{"formula": "MgVO3", "sg": "Cmcm, no. 63", "xc": "SCAN+rVV10", "remark": "doubtful: it includes the strain energy of another functional's geometry", "energy of formation [eV per atom]": -2.90}
{"formula": "Y2Sc2Ge2N", "sg": "I4/mmm", "xc": "SOGGA", "remark": "doubtful: it includes the strain energy of another functional's geometry", "energy of formation [eV per atom]": -1.28}
{"formula": "YFe4Sn6", "sg": "I-42m, no. 121", "xc": "MACE-MPA-0 (machine-learned potential)", "energy of formation [eV per atom]": -0.15}
{"formula": "ZrFePd4", "sg": "F-43m, no. 216", "xc": "LAK", "remark": "doubtful: it includes the strain energy of another functional's geometry", "energy of formation [eV per atom]": -0.09}
{"formula": "Ga5P4Sb", "sg": "Cm, no. 8", "xc": "mBEEF", "remark": "doubtful: it includes the strain energy of another functional's geometry", "energy of formation [eV per atom]": -0.37}
{"formula": "Bi3Sb3Te8", "sg": "C2/m, no. 12", "xc": "MACE-MPA-0 (machine-learned potential)", "energy of formation [eV per atom]": -0.18}
{"formula": "Cs3Ag3AsP", "sg": "R3m, no. 160", "xc": "r2SCAN", "energy of formation [eV per atom]": -0.43}
{"formula": "ZrNb2V3Ir2", "sg": "C2, no. 5", "xc": "PET-MAD-S 1.6 (machine-learned potential)", "energy of formation [eV per atom]": -0.43}
{"formula": "ZnSnPSb", "sg": "Cc", "xc": "PET-OMat-S (machine-learned potential)", "energy of formation [eV per atom]": -0.11}
{"formula": "InSeF", "sg": "C2/m", "case": "sheet, 1 layer", "xc": "PET-MAD-S 1.6+D3(BJ) (machine-learned potential)", "energy of formation [eV per atom]": -1.53}
{"formula": "beta-USi2", "sg": "P6/mmm", "measured": "USi2 (phase not stated): formation enthalpy = -31 kcal/mol, or -0.448 eV/atom (298 K)", "xc": "HSE06", "remark": "doubtful: it includes the strain energy of another functional's geometry", "energy of formation [eV per atom]": -0.49}
{"formula": "BiSb2GaTe6", "sg": "P1", "xc": "rVV10", "energy of formation [eV per atom]": -0.15}